ωB97M-V//ωB97X-D3(BJ) run on dissociative attachment of a free electron to an isolated LiI molecule producing Li and I⁻ (remark: not checked against measurements) finished: Eth (thermochemical, 0 K) = 0.56 eV
LAK ΔSCF on r2SCAN geometries run on amorphous InGaZnO_x (In/Ga/Zn molar ratio 1/1/4), metal atom (of those within 4 Å) whose 1s level changes most at interstitial H (charge +1) (remark: not checked against measurements; a learned potential made the glass; without the cell's charged background, about 0.2 eV higher per unit of positive charge; some sites include a lasting rearrangement of the glass) finished: mean Zn 2p core-level binding-energy shift over 8 Zn sites (relative to the Zn mean in the defect-free film) = 0.09 eV, Zn 2p XPS binding-energy shift from the element's average in the defect-free film (lowest of 8 sites occupied by Zn) = -0.57 eV, highest zinc 2p binding-energy shift among the 8 sites occupied by zinc, with that element's mean in the defect-free film taken as zero = 0.83 eV
DD-r2SCAN run on diamond-cubic germanium (Fd-3m), point defect Mn_{Ge}, total magnetization (μB): 4 for q = -1, 5 for q = -2 (remark: such values missed their lab check) finished: vertical transition energy for radiative electron capture, initial charge state -1 = 0.23 eV, vertical defect-to-conduction-band transition energy, initial charge -2 = 0.34 eV, Eem^vert (h⁺ capture, initial q = -2) = 0.37 eV, vertical optical ionization energy, hole to the valence band, initial charge state -1 = 0.47 eV
r2SCAN+rVV10 run on wurtzite Al0.75Sc0.25N(0001) film sandwiched between Si-terminated CoSi2(111) electrodes under short-circuit conditions, 8 cation planes thick, ordered alloy with zigzag chains of the rarer cation, fluorite-type CoSi2 strained to fit the film, abrupt single-domain model (remark: not checked against measurements) finished: mean bulk cation–anion polar displacement along the out-of-plane direction = 0.55 Å